Task: estimate the HSE06 (partly with r2SCAN force constants) + T-matrix result for cobalt in an interstitial position (Co_i) in zinc-blende BP in F-43m (defect charge +1, spin magnetic moment 2 μ_B) (remark: not checked against measurements; leaves out scattering by the defect's spin or reorientation; from a small supercell, whose images affect the defect strongly).
Answer: frequency of the lowest phonon-scattering resonance, sharp or broad, determined from scattering phase shifts 5.8 THz

Q: What does PBEsol (partly with r2SCAN force constants) + T-matrix give for nickel in an interstitial position (Ni_i) in α-Ga2O3 (defect charge +2, spin magnetic moment 2 μ_B) (remark: not checked against measurements; the defect's scattering is probably a little low; a charged defect's resonance can depend on the cell's size; leaves out scattering by the defect's spin or reorientation)?
A: The frequency of the lowest phonon-scattering resonance, sharp or broad, determined from scattering phase shifts is 3.8 THz.